Calculated properties

compound  space group  system  functional  remark  result
wurtzite GaN  P63mc  N on Ga's site, charge +2  DFT-r2SCAN  -  average Bader charge of 4 Ga atoms 3.2 Å from the defect center 1.60 e; net Bader charge of one nitrogen atom located 3.2 Å from the centre of the defect -1.60 e; average Bader charge of 2 N atoms 3.3 Å from the defect center -1.59 e; net Bader charge of one gallium atom located 3.7 Å from the centre of the defect 1.54 e
β-gallia  -  chlorine on the oxygen site, charge +1, on the O site with 3 Ga at 1.84 to 1.94 Å, atom: Ga with 3 O at 1.80 to 1.81 Å and 1 Cl at 2.27 Å, 2.3 Å from the defect  DFT-r2SCAN  -  Ga Bader charge q (ground state) 1.86 e; Bader charge difference Δq of Ga (defective minus pristine crystal) -0.05 e
zincblende gallium(III) arsenide  -  complex of oxygen on the arsenic site and hydrogen in an interstitial position, q = +2  DFT-r2SCAN  -  average Bader charge of 2 Ga atoms 2.2 Å from the defect center 0.87 e; net Bader charge of one gallium atom located 3.0 Å from the centre of the defect 0.60 e; average Bader charge of 2 As atoms 3.3 Å from the defect center -0.67 e; net Bader charge of one arsenic atom located 3.4 Å from the centre of the defect -0.68 e; net Bader charge of one gallium atom located 3.8 Å from the centre of the defect 0.64 e; net Bader charge of one gallium atom located 3.9 Å from the centre of the defect 0.67 e
clean a-InGaZnO4 slab  -  surface Ga atom (bonded to 4 O, and to N of the adsorbate; 1.7 Å below the adsorbate-free surface's top heavy atom) beside intact adsorbed HfCp(NMe2)3, adsorption density 0.86 nm⁻²  r2SCAN on r2SCAN+rVV10 geometries  one small patch, and a learned potential made the glass  ground-state QTAIM charge of Ga 1.84 e; net Bader charge of the core-ionized gallium atom, core-hole charge included 2.19 e